Computed values

Calculations on oxygen vacancy in low-density amorphous InGaZnO4 (5.24 g/cm³) (mean over samples) with HSE (remark: a learned potential made the glass; not checked against measurements; the RPA puts such levels lower in energy) yield a CTL (+2/0) depth from the CBM, most stable site at each charge of 0.01 eV.
With HSE06 (relaxed in HSE06), we obtain for an interstitial O2 in amorphous InGaZnO_x (In:Ga:Zn = 2:3:1) (at a site beside a void where it rests at charge 0 as a triplet O2 molecule, with O bonded to no metal, and O bonded to no metal) (remark: a learned potential made the glass; not checked against measurements, and a related check on crystals missed; one site in one model) a (1-/0) defect level below the bottom of the conduction band of 0.86 eV.
With HSE, we obtain for interstitial hydrogen in amorphous indium gallium zinc oxide (In:Ga:Zn = 2:1:2) (161-atom sample no. 5) (remark: a learned potential made the glass; not checked against measurements; the RPA puts such levels lower in energy; the trap may ionise in a larger cell) a CTL (+1/-1) depth from the CBM, most stable site at each charge of -0.87 eV.
With HSE, we obtain for V_O in a-In-Ga-O (In:Ga = 1:5) (180-atom sample no. 2) (remark: a learned potential made the glass; not checked against measurements; the RPA puts such levels lower in energy) a CTL (+2/0) depth from the CBM, most stable site at each charge of 0.10 eV.